| Formula | Case | Theory | Remark | Eth for ejection of Hf as HfF4 [eV] |
|---|---|---|---|---|
| reconstructed bare m-HfO2 (001), with O swapped for 2 F at 11.4 nm⁻² | recoil ejection of HfF from the surface, HfF (bridging ligands included) kicked normal to and out of the surface, 3 Hf-O, 3 Hf-F and 1 F-Hf bonds to the surface, Hf lying 1.41 Å below the top atom, 1.06 nm² lateral cell, 0 K | r2SCAN molecular dynamics | not checked against measurements; may be off, as the trajectory didn't conserve energy well; it passes close to another atom; the threshold for a recoil of one of its atoms alone could be quite different | 21.0 |